DFT results

1. VSeBr (space group C2/m): r²SCAN+rVV10 in-plane electron effective mass 2.8 m₀, m*_DOS (electrons) 3.5 m₀, effective density of states for electrons at T = 300 K 1.7e+20 cm^-3, ΔE to next CB (same spin) 0.00 eV, energy separation to the opposite-spin conduction band minimum 0.50 eV, mh 3.0 m₀
2. ordered AuSn0.5Ge0.5 (space group R-3m): r2SCAN number of 5d electrons per gold atom in filled states 9.6, Au 5d-band center vs. EF (occupied states) -4.93 eV, number of 5s electrons per tin atom in filled states 1.7, Sn 5s-band center vs. EF (occupied states) -6.93 eV, number of 5p electrons per tin atom in filled states 2.4, Sn 5p-band center vs. EF (occupied states) -3.53 eV
3. SrRuGa3 (space group C2/m): r2SCAN optical absorption per unit volume of a small spherical particle in water between 400 and 700 nm 11 μm²/μm³, optical absorption per unit volume of a small spherical particle in water between 700 and 1350 nm 3.2 μm²/μm³
4. Sc11Fe4Ga9 (space group Cmmm): r2SCAN average atomic basin volume of scandium from Bader analysis 11.8 Å^3, average atomic basin volume of iron from Bader analysis 18.8 Å^3, average atomic basin volume of gallium from Bader analysis 24.3 Å^3
5. Ca2Ni4ZnSb3 (space group P-4m2): r2SCAN unscreened intraband plasma energy 4.09 eV, lowest unscreened intraband plasma energy over electric-field directions 3.33 eV, lowest-energy plasmon 14.63 eV, plasmonic quality factor −ε1/ε2 at 633 nm 0.26, solar absorptance of an opaque sample 43 %, luminous transmittance of a 10 nm thick film 39 %
6. C12H8Cl2CoN4S2 (space group P-1): r²SCAN+rVV10 VB effective density of states at 300 K 3.2e+20 cm^-3, E(VB) − E(VB−1) in the spin channel of the valence-band maximum 0.30 eV, energy distance to the opposite-spin VBM 0.33 eV
7. Sr2PtAuGa4 (space group Amm2): r2SCAN number of 5d electrons per platinum atom in filled states 9.0, Pt 5d-band center vs. EF (occupied states) -3.63 eV, number of 5d electrons per gold atom in filled states 9.5, Au 5d-band center vs. EF (occupied states) -5.37 eV, number of 4s electrons per gallium atom in filled states 1.3, Ga 4s-band center vs. EF (occupied states) -6.13 eV
8. Pb2HgNpO8 (space group Cmmm): r2SCAN number of 6d electrons per neptunium atom in filled states 1.6, Np 6d-band center vs. VBM (occupied states) -3.63 eV, number of 5f electrons per neptunium atom in filled states 3.6, Np 5f-band center vs. VBM (occupied states) -1.58 eV, number of 2p electrons per oxygen atom in filled states 4.7, O 2p-band center vs. VBM (occupied states) -2.48 eV